DFT results

| compound | system | functional | remark | segregation energy from its most stable site in bulk Mo (negative if bound) (most stable site) [eV] |
|---|---|---|---|---|
| F at the Σ11 (113)[1-10] symmetric tilt grain boundary in bcc Mo | 1.01 solute atoms per nm² | GGA-PBEsol | the same calculation in r2SCAN missed its lab check | -2.60 |